HSE06-D3(BJ)//r2SCAN+rVV10 with a CCSD(T) cluster correction run on (101) surface of α-cristobalite SiO2 with 4.9 Q³ silanols per nm², reaction O-SiMeCl2* + NH3 → O-SiMeCl(NH2)* + HCl (co-reactant's ligand exchange; following O-H* + SiMeCl3 → O-SiMeCl2* + HCl; the grafted Si is bonded to one O of the surface), simulation cell of area 1.63 nm² (remark: not checked against measurements) finished: adsorption energy before reaction (negative if bound) = -0.65 eV, reaction energy (from the separated reactants to the separated products) = 0.15 eV, reaction energy (from the separated reactants to the adsorbed products, before desorption) = -0.23 eV, desorption energy of the gaseous product = 0.38 eV